DFT results

HSE06 run on wurtzite gallium nitride in P6_3mc, hexagonal, Ba_Ga, with the pure elements as reservoirs (remark: not checked against measurements) finished: formation energy with Fermi level in mid gap = 4.44 eV, most stable charge with Fermi level in mid gap = -1 e, formation energy with Fermi level at valence band top (charge +1) = 4.55 eV, formation energy with Fermi level at valence band top (charge 0) = 5.03 eV, formation energy with Fermi level at valence band top (charge -1) = 6.05 eV